DFT results

- tetragonal Mg2Zn3SeS4 (#119): r2SCAN rms displacement at 298 K (Mg, c) 0.112 Å, rms displacement at 298 K (Mg, perpendicular to c) 0.115 Å, rms displacement at 298 K (Zn, c) 0.111 Å, rms displacement at 298 K (Zn, perpendicular to c) 0.106 Å, rms displacement at 298 K (Se, c) 0.103 Å, rms displacement at 298 K (Se, perpendicular to c) 0.114 Å
- trigonal Cd3Te2S (#156): r2SCAN+rVV10 rms displacement at 298 K (Cd, c) 0.153 Å, rms displacement at 298 K (Cd, perpendicular to c) 0.156 Å, rms displacement at 298 K (Te, c) 0.136 Å, rms displacement at 298 K (Te, perpendicular to c) 0.140 Å, rms displacement at 298 K (S, c) 0.131 Å, rms displacement at 298 K (S, perpendicular to c) 0.121 Å
- hexagonal Cs2Mo3O9(SeO3) (#173): r2SCAN rms displacement at 298 K (Cs, c) 0.147 Å, rms displacement at 298 K (Cs, perpendicular to c) 0.168 Å, rms displacement at 298 K (Mo, c) 0.104 Å, rms displacement at 298 K (Mo, perpendicular to c) 0.076 Å, rms displacement at 298 K (Se, c) 0.088 Å, rms displacement at 298 K (Se, perpendicular to c) 0.097 Å
- monoclinic gallium(III) telluride (Ga2Te3) (#9): r2SCAN+rVV10 rms displacement at 298 K (Ga, a) 0.117 Å, rms displacement at 298 K (Ga, b) 0.119 Å, rms displacement at 298 K (Ga, c) 0.115 Å, rms displacement at 298 K (Te, a) 0.114 Å, rms displacement at 298 K (Te, b) 0.116 Å, rms displacement at 298 K (Te, c) 0.121 Å
- monoclinic AgCuGa2Te2Se2 (#5): r2SCAN+rVV10 rms displacement at 298 K (Ag, a) 0.157 Å, rms displacement at 298 K (Ag, b) 0.155 Å, rms displacement at 298 K (Ag, c) 0.165 Å, rms displacement at 298 K (Cu, a) 0.150 Å, rms displacement at 298 K (Cu, b) 0.140 Å, rms displacement at 298 K (Cu, c) 0.148 Å
- orthorhombic Ag5PS4Cl2 (#38): r2SCAN rms displacement at 298 K (S, a) 0.130 Å, rms displacement at 298 K (S, b) 0.134 Å, rms displacement at 298 K (S, c) 0.136 Å, rms displacement at 298 K (Cl, a) 0.155 Å, rms displacement at 298 K (Cl, b) 0.216 Å, rms displacement at 298 K (Cl, c) 0.164 Å
- orthorhombic Ga2GeO4 (#40): r2SCAN rms displacement at 298 K (Ga, a) 0.088 Å, rms displacement at 298 K (Ga, b) 0.096 Å, rms displacement at 298 K (Ga, c) 0.076 Å, rms displacement at 298 K (Ge, a) 0.093 Å, rms displacement at 298 K (Ge, b) 0.092 Å, rms displacement at 298 K (Ge, c) 0.088 Å
- monoclinic Ge(BF4)2 (#5): r2SCAN+rVV10 rms displacement at 298 K (Ge, a) 0.130 Å, rms displacement at 298 K (Ge, b) 0.125 Å, rms displacement at 298 K (Ge, c) 0.148 Å, rms displacement at 298 K (B, a) 0.115 Å, rms displacement at 298 K (B, b) 0.120 Å, rms displacement at 298 K (B, c) 0.122 Å
- monoclinic Cu2MnSnSe2S2 (#5): r2SCAN rms displacement at 298 K (Cu, a) 0.138 Å, rms displacement at 298 K (Cu, b) 0.135 Å, rms displacement at 298 K (Cu, c) 0.136 Å, rms displacement at 298 K (Mn, a) 0.122 Å, rms displacement at 298 K (Mn, b) 0.116 Å, rms displacement at 298 K (Mn, c) 0.115 Å
- rhombohedral CdIn4Sb4Se (#160): r2SCAN+rVV10 rms displacement at 298 K (Se, c) 0.124 Å, rms displacement at 298 K (Se, perpendicular to c) 0.127 Å
- PbNi(SeO3)2 (Cmc21): r2SCAN+U rms displacement at 298 K (Se, a) 0.083 Å, rms displacement at 298 K (Se, b) 0.092 Å, rms displacement at 298 K (Se, c) 0.085 Å, rms displacement at 298 K (O, a) 0.107 Å, rms displacement at 298 K (O, b) 0.114 Å, rms displacement at 298 K (O, c) 0.109 Å
- orthorhombic Cu2MgSiSe2S2 (#42): r2SCAN rms displacement at 298 K (Cu, a) 0.131 Å, rms displacement at 298 K (Cu, b) 0.123 Å, rms displacement at 298 K (Cu, c) 0.129 Å, rms displacement at 298 K (Mg, a) 0.108 Å, rms displacement at 298 K (Mg, b) 0.113 Å, rms displacement at 298 K (Mg, c) 0.132 Å
- tetragonal Y2VO4(PO4) (#119): r2SCAN rms displacement at 298 K (O, c) 0.077 Å, rms displacement at 298 K (O, perpendicular to c) 0.095 Å
- monoclinic CaSn5Te6 (#12): r2SCAN+rVV10 rms displacement at 298 K (Ca, a) 0.123 Å, rms displacement at 298 K (Ca, b) 0.120 Å, rms displacement at 298 K (Ca, c) 0.124 Å, rms displacement at 298 K (Sn, a) 0.149 Å, rms displacement at 298 K (Sn, b) 0.144 Å, rms displacement at 298 K (Sn, c) 0.152 Å
- orthorhombic Sr5As2OSe (#36): r2SCAN+rVV10 rms displacement at 298 K (Sr, a) 0.101 Å, rms displacement at 298 K (Sr, b) 0.111 Å, rms displacement at 298 K (Sr, c) 0.116 Å, rms displacement at 298 K (As, a) 0.094 Å, rms displacement at 298 K (As, b) 0.109 Å, rms displacement at 298 K (As, c) 0.109 Å
- orthorhombic BaAg2SiS4 (#23): r2SCAN rms displacement at 298 K (Ag, a) 0.130 Å, rms displacement at 298 K (Ag, b) 0.162 Å, rms displacement at 298 K (Ag, c) 0.231 Å, rms displacement at 298 K (Ba, a) 0.121 Å, rms displacement at 298 K (Ba, b) 0.116 Å, rms displacement at 298 K (Ba, c) 0.104 Å
- rhombohedral copper gallium telluride (CuGaTe2) (#160): r2SCAN+rVV10 rms displacement at 298 K (Cu, c) 0.138 Å, rms displacement at 298 K (Cu, perpendicular to c) 0.127 Å, rms displacement at 298 K (Ga, c) 0.109 Å, rms displacement at 298 K (Ga, perpendicular to c) 0.119 Å, rms displacement at 298 K (Te, c) 0.106 Å, rms displacement at 298 K (Te, perpendicular to c) 0.109 Å
- trigonal germanium monosulfide (GeS) (#156): r2SCAN+rVV10 rms displacement at 298 K (Ge, c) 0.149 Å, rms displacement at 298 K (Ge, perpendicular to c) 0.123 Å, rms displacement at 298 K (S, c) 0.172 Å, rms displacement at 298 K (S, perpendicular to c) 0.106 Å
- PtSe2F (P-1): r2SCAN+rVV10 rms displacement at 298 K (Pt, a) 0.074 Å, rms displacement at 298 K (Pt, b) 0.072 Å, rms displacement at 298 K (Pt, c) 0.095 Å, rms displacement at 298 K (Se, a) 0.084 Å, rms displacement at 298 K (Se, b) 0.083 Å, rms displacement at 298 K (Se, c) 0.102 Å
- monoclinic KLiN2H4S2O6 (#4): r2SCAN rms displacement at 298 K (K, a) 0.165 Å, rms displacement at 298 K (K, b) 0.147 Å, rms displacement at 298 K (K, c) 0.141 Å, rms displacement at 298 K (Li, a) 0.134 Å, rms displacement at 298 K (Li, b) 0.131 Å, rms displacement at 298 K (Li, c) 0.143 Å
- monoclinic SrCu(SeO3)2 (#15): r2SCAN rms displacement at 298 K (Sr, a) 0.109 Å, rms displacement at 298 K (Sr, b) 0.108 Å, rms displacement at 298 K (Sr, c) 0.091 Å, rms displacement at 298 K (Cu, a) 0.122 Å, rms displacement at 298 K (Cu, b) 0.083 Å, rms displacement at 298 K (Cu, c) 0.095 Å
- tetragonal Cd4BeS5 (#82): r2SCAN rms displacement at 298 K (Cd, c) 0.122 Å, rms displacement at 298 K (Cd, perpendicular to c) 0.123 Å, rms displacement at 298 K (Be, c) 0.106 Å, rms displacement at 298 K (Be, perpendicular to c) 0.107 Å, rms displacement at 298 K (S, c) 0.104 Å, rms displacement at 298 K (S, perpendicular to c) 0.105 Å
- orthorhombic SrAg2SiSe4 (#23): r2SCAN+rVV10 rms displacement at 298 K (Si, a) 0.096 Å, rms displacement at 298 K (Si, b) 0.104 Å, rms displacement at 298 K (Si, c) 0.106 Å, rms displacement at 298 K (Se, a) 0.110 Å, rms displacement at 298 K (Se, b) 0.117 Å, rms displacement at 298 K (Se, c) 0.126 Å
- KVO2(SeO4)·3H2O (P21): r2SCAN rms displacement at 298 K (K, a) 0.140 Å, rms displacement at 298 K (K, b) 0.169 Å, rms displacement at 298 K (K, c) 0.147 Å, rms displacement at 298 K (V, a) 0.084 Å, rms displacement at 298 K (V, b) 0.108 Å, rms displacement at 298 K (V, c) 0.119 Å